r²SCAN gives a Cu2Mn3NiO8(01-12) slab (R-3m) (a half layer of Cu termination above 2 O and, on the other side, a half layer of Cu termination above Mn2O4) an average surface formation energy of 1.06 J m-2 and an average tensile surface stress (τ11 + τ22)/2 of 0.3 N/m. r²SCAN gives a LaPt2Zn3(0001) slab (P6/mmm) (3 Zn termination above LaPt2 and, on the other side, LaPt2 termination above 3 Zn) an average surface formation energy of 1.32 J m-2 and an average tensile surface stress (τ11 + τ22)/2 of 2.1 N/m. r²SCAN gives an AlGe3Y2(001) slab (Pnma) (Y termination above Al and, on the other side, Ge termination above Ge and Y) an average surface formation energy of 0.97 J m-2 and an average tensile surface stress (τ11 + τ22)/2 of 2.0 N/m. r²SCAN predicts that a Heusler AlHfPd2(100) slab (2 Pd termination above HfAl and, on the other side, HfAl termination above 2 Pd) has an average surface formation energy of 2.01 J m-2 and an average tensile surface stress (τ11 + τ22)/2 of 2.9 N/m.